Simulation summary

PET-OMAD-S (machine-learned potential) predicts that Ga2CuPdCa [I-4m2] (at a pressure of 7.5 GPa) has a volume of 16 Å³/atom.
PBEsol+SOC gives NiFe7 [Pmmm] a density of states within about 0.2 eV of the Fermi level of 0.999 states/eV per atom, a largest spin moment on one atom of 2.666 μB and a largest orbital moment on one atom, in size of 0.066 μB.
DFT-LDA gives molybdenum mononitride (MoN) [P63/mmc] (+0.8% uniaxial deformation along [1-100]) a density of states within about 0.2 eV of the Fermi level of 0.398 states/eV per atom.
HSE predicts that In2SSe2 [Cc] has a calculated band gap of 1.9 eV.
r²SCAN gives CdTiTeO6 [P312] a volume of 12 Å³/atom.
PET-OMat-S (machine-learned potential) predicts that MgLa2FeO6 [C2/m] (at 4 GPa) has a volume of 12 Å³/atom.
HSE gives V2CoBa3O9 [P-3m1] a largest spin moment on one atom of 2.717 μB.
r²SCAN predicts that full-Heusler AlCo2Mn has a density of states within about 0.2 eV of the Fermi level of 0.568 states/eV per atom, a mean Fermi velocity of 1.893 10⁵ m/s, a spin polarisation near the Fermi level of 30.94 %, a shear modulus (Hill average) of 117.4 GPa, a Young's modulus (Hill average) of 293.4 GPa and an elastic constant C11 of 286.1 GPa.